First-principles data

3-atom Co cluster on β-Si₃N₄(0001) with 6.0 Si-H and 6.0 NH per nm², lowest-energy motif found, surface reactions not excluded | r2SCAN+rVV10 (remark: it reacts with the surface, and a lower structure may well be missing) | shortest Co-Co distance within the cluster 2.30 Å | shortest distance to a surface H atom 1.57 Å | net Bader charge on the cluster 0.96 e | net Hirshfeld spin moment on the cluster 3.3 μB | adhesion energy against the free cluster frozen in this shape (positive if bound) 4.45 eV